Calculated properties

Task: estimate the r2SCAN+rVV10, for the best-conducting or the mean polarisation result for MgTiIn₂ intermetallic in P4/mmm, no. 123 (remark: above a zero of ε1 at 0.77 eV that is too damped to count).
Answer: energy of the lowest plasmon for the best-conducting or the mean polarisation 12.90 eV